Computed values

| Formula | Symmetry | Functional | Remark | ΔE_f [eV per atom] |
|---|---|---|---|---|
| PdAu6Sn | I4/mmm | DFT-r2SCAN | - | -0.10 |
| Ga4Se3S2 | C2/m | LAK | doubtful: it includes the strain energy of another functional's geometry | -0.45 |